Crystal; Space group; Functional; Remark; Total magnetic moment per atom [μ_B/atom]
double perovskite lanthanum magnesium titanate; -; DFT-r2SCAN; -; 0.00
nickel oxide; Fm3̄m, #225; r2SCAN+U+rVV10; -; 0.00
Ti₃AsNH; Cmcm, #63; DFT-r2SCAN; -; 0.00
gadolinium telluride (Gd₂Te₅); Cmcm, #63; DFT-r2SCAN; the magnetic order is undecided; 0.00
terbium gallium selenide (Tb₂GaSe); Cmcm, #63; DFT-r2SCAN; 4f moments left out; 0.00
TaS3; C2/m; DFT-r2SCAN; -; 0.00
cadmium stannate; R3̄, #148; DFT-r2SCAN; -; 0.00
calcium dialuminate; C2/c, #15; DFT-r2SCAN; -; 0.00